Computed values

According to r2SCAN on HSE06 geometries, the complex formed by substitutional C on the N site and substitutional C on the N site in c-boron nitride (charge -1, spin 1/2, about C2v symmetry, nucleus: B with 2 N at 1.55 Å and 2 C at 1.62 Å, 1.62 Å from the atom with the most spin) has a ¹¹B quadrupolar coupling constant C_Q of -0.62 MHz and a spin-up minus spin-down electron count in the atom's Voronoi cell of 0.118 electrons.